Simulation summary

Compound	Case	Method	Remark	Sublimation energy excluding zero-point and thermal contributions [kJ/mol]	Sublimation enthalpy at 298 K from the static energy with a −2RT correction [kJ/mol]	Negative of the intermolecular lattice energy [kJ/mol]	Single-molecule energy change on optimisation in vacuo from the solid-state geometry [kJ/mol]
solid La(C5H4SiMe3)3 (C5H4SiMe3 has SMILES C[Si](C)(C)c1cc[cH-]c1)	molecular crystal, space group Pbca, 8 formula units per primitive cell	rev-vdW-DF2	this method missed its lab check on differences between like compounds; this functional's sublimation energies depend on the pseudopotentials	151.0	146.0	165.6	-14.6